Computed values

| compound | case | functional | remark | thermochemical threshold E$_{th}$(0 K) [eV] |
|---|---|---|---|---|
| the gas-phase dissociative ionization e⁻ + AsH2(SiMe3) → AsH2 + SiMe3⁺ + 2 e⁻ | - | ωB97M-V//ωB97X-D3(BJ) | not checked against measurements | 9.04 |
| gas-phase dissociative ionization e⁻ + Ni(CO)3(py) → Ni(CO)2(py) + CO⁺ + 2 e⁻ | py: pyridine | B2GP-PLYP-D3(BJ)//ωB97X-D3(BJ) | not checked against measurements | 15.57 |
| the gas-phase dissociative ionization e⁻ + ReBr2 → ReBr + Br⁺ + 2 e⁻ | - | PBE0-D3(BJ)//ωB97X-D3(BJ) | not checked against measurements; a ground state's spin is unsure | 15.87 |
| the gas-phase ion-pair formation e⁻ + AlF3(NHMe2) → AlF3⁻ + HNMe2⁺ + e⁻ | - | r²SCAN-D4//ωB97X-D3(BJ) | not checked against measurements | 8.83 |
| the gas-phase dissociative electron attachment e⁻ + GeMeF → GeMe⁻ + F | - | CCSD(T)//ωB97X-D3(BJ) | not checked against measurements | 4.63 |
| the gas-phase dissociative electron attachment e⁻ + GeH3(SH) → GeH3⁻ + SH | - | B2GP-PLYP-D3(BJ)//ωB97X-D3(BJ) | not checked against measurements | 1.75 |
| the gas-phase dissociative electron attachment e⁻ + SiCl3(OiPr) → SiCl3⁻ + OiPr | - | ωB97M-V//ωB97X-D3(BJ) | not checked against measurements | 2.12 |
| the gas-phase dissociative electron attachment e⁻ + PtH → Pt⁻ + H | - | r²SCAN-D4//ωB97X-D3(BJ) | not checked against measurements | 1.45 |
| the gas-phase ion-pair formation e⁻ + BHMeCl → BHCl⁺ + CH3⁻ + e⁻ | - | r²SCAN-D4//ωB97X-D3(BJ) | not checked against measurements | 12.08 |
| gas-phase ion-pair formation e⁻ + SiCl4(NHMe2) → SiCl3(NHMe2)⁺ + Cl⁻ + e⁻ | - | ωB97M-V//ωB97X-D3(BJ) | not checked against measurements | 5.59 |
| EI fragmentation Co(CO)(NO)(N2) + e⁻ → [CO]⁺ + Co(NO)(N2) + 2e⁻ (gas phase) | - | r²SCAN-D4//ωB97X-D3(BJ) | not checked against measurements | 15.74 |
| gas-phase dissociative ionization e⁻ + VO(OiPr) → V(OiPr)⁺ + O + 2 e⁻ | - | PBE0-D3(BJ)//ωB97X-D3(BJ) | not checked against measurements | 12.53 |
| gas-phase dissociative electron attachment e⁻ + MoCp(OH)2 → Mo(OH)2⁻ + Cp | - | PBE0-D3(BJ)//ωB97X-D3(BJ) | not checked against measurements; a ground state's spin is unsure | 2.78 |
| gas-phase dissociative ionization e⁻ + GaMe2(iPr) → GaMe2 + iPr⁺ + 2 e⁻ | - | ωB97M-V//ωB97X-D3(BJ) | not checked against measurements | 10.05 |
| gas-phase electron-impact dissociative ionization IrO$_2$Br$_2$ + e⁻ → O⁺ + IrOBr$_2$ + 2e⁻ | - | r²SCAN-D4//ωB97X-D3(BJ) | not checked against measurements | 17.42 |
| gas-phase ion-pair formation e⁻ + HfCp(OH)3 → HfCp(OH)2⁺ + OH⁻ + e⁻ | - | ωB97M-V//ωB97X-D3(BJ) | not checked against measurements | 9.48 |
| dissociative electron ionisation of an isolated PHCl molecule into PH⁺, atomic chlorine and 2 outgoing electrons | - | PBE0-D3(BJ)//ωB97X-D3(BJ) | not checked against measurements | 13.63 |
| W(CO)$_4$⁻ formation from gaseous W(CO)$_5$ by electron-induced dipolar dissociation with loss of CO⁺ | - | r²SCAN-D4//ωB97X-D3(BJ) | not checked against measurements | 13.75 |
| the gas-phase ion-pair formation e⁻ + GaF3(C2H4) → GaF3⁻ + C2H4⁺ + e⁻ | - | CCSD(T)//ωB97X-D3(BJ) | not checked against measurements | 9.38 |
| the gas-phase dissociative electron attachment e⁻ + InMe2(OPh) → InMe(OPh)⁻ + CH3 | - | r²SCAN-D4//ωB97X-D3(BJ) | not checked against measurements | 0.25 |
| the gas-phase dissociative ionization e⁻ + CrMe → Cr + CH3⁺ + 2 e⁻ | - | CCSD(T)//ωB97X-D3(BJ) | not checked against measurements | 11.79 |
| gas-phase electron-impact dissociative ionization MoF$_4$(NH$_2$) + e⁻ → F⁺ + MoF$_3$(NH$_2$) + 2e⁻ | - | B2GP-PLYP-D3(BJ)//ωB97X-D3(BJ) | not checked against measurements | 22.02 |
| electron-impact ion-pair formation from gas-phase C$_6$F$_{12}$O giving rearranged CF$_3$CFC(O)CF(CF$_3$)$_2$⁺ and F⁻ | parent molecule: perfluoro(2-methyl-3-pentanone) | ωB97M-V//ωB97X-D3(BJ) | not checked against measurements | 10.59 |
| MoO$_2$H⁻ + Cl dissociation channel of electron attachment to an isolated MoO$_2$HCl molecule | - | CCSD(T)//ωB97X-D3(BJ) | not checked against measurements; some of this molecule's thresholds have a large triples correction | 2.30 |
| the gas-phase dissociative ionization e⁻ + pyrazine → C4H3N2⁺ (SMILES [c]1cnccn1) + H + 2 e⁻ | - | B2GP-PLYP-D3(BJ)//ωB97X-D3(BJ) | this method's mean absolute error is over its lab check's limit | 12.45 |
| the gas-phase dissociative ionization e⁻ + IrCp(CO)2 → Ir(CO)2⁺ + Cp + 2 e⁻ | - | ωB97M-V//ωB97X-D3(BJ) | not checked against measurements; a ground state's spin is unsure | 12.50 |
| fragmentation of an isolated C$_2$F$_5$ molecule into CF$_3$⁻ and CF$_2$ upon electron attachment | parent molecule: pentafluoroethyl radical | r²SCAN-D4//ωB97X-D3(BJ) | not checked against measurements | 1.05 |
| the gas-phase dissociative ionization e⁻ + SiCl(NH2)3 → SiCl(NH2)2⁺ + NH2 + 2 e⁻ | - | PBE0-D3(BJ)//ωB97X-D3(BJ) | not checked against measurements | 10.82 |
| O⁻ formation via the gas-phase ion-pair process SeO + e → O⁻ + Se⁺ + e | - | PBE0-D3(BJ)//ωB97X-D3(BJ) | not checked against measurements | 12.74 |
| the gas-phase dissociative ionization e⁻ + As(NH2) → As + NH2⁺ + 2 e⁻ | - | B2GP-PLYP-D3(BJ)//ωB97X-D3(BJ) | not checked against measurements; a ground state's spin is unsure | 13.66 |
| gas-phase dissociative electron attachment e⁻ + GeMeF → GeF⁻ + CH3 | - | r²SCAN-D4//ωB97X-D3(BJ) | not checked against measurements | 1.48 |
| gas-phase dissociative ionization e⁻ + InMePh → InMe + Ph⁺ + 2 e⁻ | - | ωB97M-V//ωB97X-D3(BJ) | not checked against measurements | 9.63 |